Computed values

LAK on r2SCAN geometries predicts that a Ga atom (bonded to 4 O; 2.62 Å from the defect) at interstitial H (charge +1; as a hydroxyl; nearest metals Ga at 2.4 Å, Ga at 2.6 Å, In at 2.7 Å, In at 2.8 Å and Ga at 2.9 Å) in amorphous phase of InGaZnO4 (270 K/ps quench) (remark: such values missed their lab check; a learned potential made the glass) has a nuclear quadrupole coupling constant C_Q of ⁷¹Ga of 21.4 MHz.